1. Ga<sub>2</sub>Sn<sub>2</sub>Bi (100) (P4/mbm, tetragonal), t<sub>film</sub> = 12.8 Å: MS1 workfunction 4.0 eV
2. Ni<sub>7</sub>GaP<sub>2</sub> (100) (I4/mmm, tetragonal), t<sub>film</sub> = 3.6 Å: r2SCAN+rVV10 workfunction 4.8 eV